Computed values

| formula | system | theory | remark | result |
|---|---|---|---|---|
| amorphous InGaZnO4 of low density (4.75 g/cm³) | O atom (bonded to 1 In, 1 Ga and 1 Zn; 3.60 Å from the defect) at interstitial H (charge +1; as a hydroxyl; nearest metals Ga at 2.4 Å, Zn at 2.5 Å, Zn at 2.7 Å, Zn at 2.7 Å and Zn at 3.2 Å) | LAK on r2SCAN geometries | such values missed their lab check; a learned potential made the glass | ¹⁷O quadrupolar coupling constant C_Q 4.05 MHz |
| amorphous In-Ga-Zn oxide (In:Ga:Zn = 2:2:1) | O atom (bonded to 1 In, 1 Ga and 2 Zn at 1.80 to 2.31 Å), defect-free, quenched sample 8 | HSE06 on r2SCAN geometries | such values missed their lab check; a learned potential made the glass | ¹⁷O quadrupolar coupling constant C_Q -3.54 MHz |
| amorphous mixed oxide of indium, gallium and zinc in the atomic proportions 1:2:1 | O atom (bonded to 1 In and 2 Ga at 1.85 to 2.23 Å) (the lower in coupling of 2 such), quenched, defect-free, sample ID 1 | HSE06 on r2SCAN geometries | such values missed their lab check; a learned potential made the glass | ¹⁷O quadrupolar coupling constant C_Q 4.67 MHz |
| a-InGaO (In:Ga = 3:1) | O atom (bonded to 3 In and 1 Ga; 2.69 Å from the defect) at an O vacancy holding one H (charge +1; as H on metal; the missing O was bonded to 1 In and 2 Ga; nearest metals Ga at 1.8 Å, Ga at 2.2 Å, In at 2.3 Å, In at 3.2 Å and Ga at 3.2 Å) | LAK on r2SCAN geometries | such values missed their lab check; a learned potential made the glass | ¹⁷O quadrupolar coupling constant C_Q -2.84 MHz |
| a-InZnO (In:Zn = 1:3) | O atom (bonded to 1 In and 3 Zn; 3.16 Å from the defect) at an O vacancy holding one H (charge -1; as H on metal; the missing O was bonded to 1 In and 3 Zn; nearest metals Zn at 1.5 Å, Zn at 1.7 Å, Zn at 1.8 Å, Zn at 2.6 Å and Zn at 2.9 Å) | r2SCAN | such values missed their lab check; a learned potential made the glass; metals trap two of the electrons, and in HSE06 such forms are almost never as stable as charge +1 | ¹⁷O quadrupolar coupling constant C_Q -0.96 MHz; quadrupolar asymmetry 0.26 |